{"formula": "Ti2NbGaH", "sg": "Cmcm", "xc": "a learned potential, on a structure that the potential relaxed and DFT didn't", "volume after relaxation with a machine-learning interatomic potential instead of DFT [Å3/atom]": 13.50, "E_f (MLIP energy and geometry, not DFT-relaxed) [eV atom⁻¹]": -0.358, "energy relative to competing phases from a machine-learning potential, on a geometry optimized with the potential but not with DFT [meV per atom]": 49}
{"formula": "orthorhombic KBeHCl2", "sg": "Pnma", "xc": "HSE06", "calculated E_gap [eV]": 6.71}
{"formula": "hexagonal KNbS2", "sg": "P6_3/mmc", "xc": "r2SCAN with the gap of HSE06, with independent particles", "extinction coefficient κ of the film at a wavelength of 248 nm": 1.43, "film refractive index at 248 nm": 3.05}
{"formula": "tetragonal CuBe22BSe24", "sg": "P-42m", "xc": "HSE06", "ΔE_f [eV atom⁻¹]": -0.87}
{"formula": "Sc2GaGeO2", "sg": "P4/mmm", "case": "(103) surface", "xc": "PBEsol", "WF [eV]": 3.87}
{"formula": "orthorhombic GePS", "sg": "Pnma", "xc": "r2SCAN", "modulus of rigidity (G) [GPa]": 18, "Young modulus [GPa]": 44}
{"formula": "hexagonal Na3TaNb2O6", "sg": "P-6m2", "case": "temperature: 300", "xc": "HSE06", "phonon thermal conductivity in the direction of highest conductivity at 300 K from HSE06 Boltzmann transport calculations [W/mK]": 41.57, "κ_L,avg (300 K, isotopically pure, BTE, HSE06) [W/mK]": 29.01, "fractional four-phonon scattering rate Γ_4/Γ_tot of heat-carrying phonons at 300 K from the HSE06 Boltzmann transport equation (BTE) [%]": 7.6, "thermal-conductivity-weighted median phonon mean free path at 300 K from HSE06 BTE calculations [nm]": 50.1, "lattice thermal conductivity κ_a at 300 K (Boltzmann transport, HSE06 hybrid functional) [W/mK]": 41.57, "HSE06-BTE κ_l ∥ b at 300 K [W/mK]": 41.57}
{"formula": "monoclinic Cu2Ta4O11", "sg": "P2_1", "xc": "r2SCAN+U", "magnetic moment per atom [μB/atom]": 0.00}
{"formula": "HfW2Re", "sg": "Fm-3m", "xc": "G0W0 from r2SCAN", "G0W0 electron lifetime at 2 eV [fs]": 10.7, "single-shot GW inelastic MFP of excited electrons at 2 eV [nm]": 4.6, "single-shot GW inelastic MFP of excited electrons at 5 eV [nm]": 1.0, "G0W0 hole lifetime at 2 eV [fs]": 10.5, "hole IMFP at 2 eV (G0W0) [nm]": 4.8}
{"formula": "orthorhombic HfTa8MoGa2", "sg": "Cccm", "case": "(131) facet", "xc": "r2SCAN", "surface energy σ [J/m^2]": 2.47}
{"formula": "orthorhombic AcPb3", "sg": "Cmcm", "case": "(151) facet", "xc": "r2SCAN", "surface energy σ [J/m^2]": 0.59}
{"formula": "rhombohedral ordered Ge0.5Si0.5As", "sg": "R3m", "case": "temperature: 300", "xc": "r2SCAN+D4", "c-axis lattice thermal conductivity at 300 K from the Boltzmann transport equation with r2SCAN [W/mK]": 3.23}
{"formula": "Ba2TaMoO6", "sg": "P4/mmm", "xc": "r2SCAN", "bulk modulus B_0 [GPa]": 175}
{"formula": "beta-magnesium molybdate", "xc": "r2SCAN with independent particles and HSE06's gap, at 589 nm", "birefringence Δn at 589 nm for a photon energy below the direct gap": 0.037, "index of refraction at λ = 589 nm (if hν is below the direct bandgap)": 1.98}
{"formula": "monoclinic BaSnV2O7", "sg": "Pc", "xc": "HSE06", "calculated E_gap [eV]": 3.33}
{"formula": "monoclinic ordered SiTe0.5S1.5", "sg": "P2_1/c", "xc": "r2SCAN+rVV10", "ΔE_f [eV atom⁻¹]": -0.54}
{"formula": "orthorhombic YZn10Al2", "sg": "Fmmm", "xc": "r2SCAN", "V/N [Å3/atom]": 15.5}
{"formula": "orthorhombic PON (phosphoryl nitride)", "sg": "Ima2", "xc": "r2SCAN, static, by perturbation theory", "largest zero-frequency second-harmonic coefficient d for co-polarized fields [pm/V]": 2.91, "powder-averaged static SHG coefficient [pm/V]": 2.16}
{"formula": "tetragonal Ga2Te5 (digallium pentatelluride)", "sg": "I4/m", "case": "temperature: 600, bands: hse06, carriers: electrons, doping: 19", "xc": "perturbation theory (r2SCAN)", "electronic relative permittivity ε_el provided to AMSET": 13.1}
{"formula": "Al2Si5C5N2", "sg": "R3m", "xc": "r2SCAN", "modulus of rigidity (G) [GPa]": 175, "Young modulus [GPa]": 416}
{"formula": "ScAlO3", "sg": "R3m", "case": "temperature: 300", "xc": "r2SCAN", "lattice thermal conductivity along the most conductive direction at 300 K (BTE, r2SCAN) [W/mK]": 22.74, "r2SCAN-BTE orientationally averaged lattice thermal conductivity at 300 K in the isotopically pure limit [W/mK]": 21.36, "four-phonon contribution to the total scattering rate of heat-carrying phonons at 300 K (BTE, r2SCAN) [%]": 4.0, "cutoff MFP giving half of the total lattice thermal conductivity at 300 K by the BTE with the r2SCAN meta-GGA [nm]": 57.4, "r2SCAN phonon thermal conductivity in the a direction at 300 K from Boltzmann transport theory [W/mK]": 22.74, "r2SCAN lattice thermal conductivity κ_L in the b direction at 300 K from the phonon Boltzmann equation [W/mK]": 22.74}
{"formula": "ZnGaSnAs3", "sg": "C2221", "case": "temperature: 300", "xc": "r2SCAN+rVV10", "lattice thermal conductivity along the most conductive direction at 300 K (BTE, r2SCAN) [W/mK]": 20.53, "r2SCAN-BTE orientationally averaged lattice thermal conductivity at 300 K in the isotopically pure limit [W/mK]": 19.34, "four-phonon contribution to the total scattering rate of heat-carrying phonons at 300 K (BTE, r2SCAN) [%]": 10.0, "cutoff MFP giving half of the total lattice thermal conductivity at 300 K by the BTE with the r2SCAN meta-GGA [nm]": 296.2, "r2SCAN phonon thermal conductivity in the a direction at 300 K from Boltzmann transport theory [W/mK]": 19.46, "r2SCAN lattice thermal conductivity κ_L in the b direction at 300 K from the phonon Boltzmann equation [W/mK]": 16.62}
{"formula": "tetragonal TlAuGeTe3", "sg": "P4/mcc", "case": "(201) facet", "xc": "r2SCAN", "surface energy σ [J/m^2]": 0.20}
{"formula": "orthorhombic Mg2ZnS3", "sg": "Imm2", "xc": "r2SCAN, without spin-orbit coupling, over all directions", "CBM effective mass [m0]": 0.26}
{"formula": "triclinic Lu2Sc2Hf3O12", "sg": "P-1", "xc": "r2SCAN", "mass density [g/cm³]": 8.40, "energy relative to the most stable decomposition products [meV per atom]": 11, "atomization energy per atom [eV atom⁻¹]": 7.51}
{"formula": "orthorhombic BaNiO2", "sg": "Cmcm", "case": "temperature: 300", "xc": "r2SCAN+U", "lattice thermal conductivity along the most conductive direction at 300 K (BTE, r2SCAN+U) [W/mK]": 11.96, "directionally averaged isotopically pure lattice thermal conductivity κ_lat at 300 K from the Boltzmann transport equation with r²SCAN+U [W/mK]": 6.14, "four-phonon scattering fraction for heat-carrying modes at 300 K from the Boltzmann transport equation with r2SCAN+U [%]": 13.7, "r2SCAN+U BTE phonon MFP at 50% thermal conductivity accumulation at 300 K [nm]": 9.7, "lattice thermal conductivity along the a axis at 300 K from the Boltzmann transport equation with r2SCAN+U [W/mK]": 2.85, "r2SCAN+U phonon thermal conductivity in the b direction at 300 K from the Boltzmann transport equation [W/mK]": 2.88}
{"formula": "rhombohedral Si6BAs", "sg": "R3m", "xc": "r2SCAN, quasi-harmonic to first order", "average linear CTE at 300 K (r2SCAN) [×10⁻⁶ K⁻¹]": 3.8, "average linear thermal expansion coefficient from 300 to 1000 K calculated with r2SCAN [×10⁻⁶ K⁻¹]": 5.0, "r2SCAN-calculated mean Grüneisen constant at 300 K": 0.64, "(∂P/∂T)_V at 300 K (r2SCAN) [MPa/K]": 1.13}
{"formula": "Pb2Cd3O7", "sg": "Cmc21", "xc": "r2SCAN", "magnetic moment per atom [μB/atom]": 0.00}
{"formula": "monoclinic CsTlTi4V6O24", "sg": "P2_1", "xc": "r2SCAN+U", "mass density [g/cm³]": 3.66, "energy relative to the most stable decomposition products [meV per atom]": -6}
{"formula": "trigonal SrMgPt2O6", "sg": "P-31m", "case": "temperature: 300", "xc": "Boltzmann equation in PET-MAD, on a structure that the potential relaxed and DFT didn't", "direction-averaged lattice thermal conductivity at 300 K from the phonon BTE with a machine-learning interatomic potential [W/mK]": 9.25, "κ_L along the highest-κ_L direction (BTE, MLIP, 300 K) [W/mK]": 12.25, "lattice thermal conductivity along the least conductive direction at 300 K (BTE, machine-learned potential) [W/mK]": 3.24, "max-to-min anisotropy ratio of the phonon thermal conductivity at 300 K from BTE calculations with a machine-learned force field": 3.78, "direction-averaged LTC in the isotopically pure limit at 300 K (MLP-based phonon BTE) [W/mK]": 9.44, "avg. phonon linewidth/frequency (300 K, BTE, ML potential) [%]": 1.20}
{"formula": "cubic Sc8O7N", "sg": "Fm-3m", "xc": "r2SCAN", "bulk modulus B_0 [GPa]": 191}
{"formula": "orthorhombic NOF (nitrosyl fluoride)", "sg": "P2_12_12_1", "xc": "the Bethe-Salpeter equation for an X-ray absorption spectrum (on r2SCAN's bands)", "BSE-calculated cross-section σ at the first peak of the oxygen K-edge NEXAFS spectrum [Mb]": 5.00}